Computed values

magnesium aluminate spinel(100) surface, terminated by a half layer of Mg over 2 O, from the bulk band edges by r2SCAN meta-GGA → ionization energy 6.78 eV
Zr3SiO8(112) surface (space group I-42m), terminated by 3 O over O and Zr3Si, from the bulk band edges by r2SCAN meta-GGA → ionization energy 8.40 eV
SrZr4(AsO4)6 (space group R-3), (10-14) surface, ending in O over Zr2O2, from the bulk band edges by HSE06 hybrid DFT → ionization energy 8.67 eV
rhombohedral yttrium oxychloride(0001) surface, terminated by Cl over Y, from the bulk band edges by HSE06 hybrid DFT → ionization energy 8.86 eV